DFT results

Compound & Space group & observed & Theory & Calculated E$_{g}$ [eV] \\
\hline
CuAlSe$_{2}$ & P4$_{2}$/m, tetragonal & CuAlSe2 (chalcopyrite, I-42d): band gap 2.67 eV & r2SCAN+D3(BJ) & 2.8 \\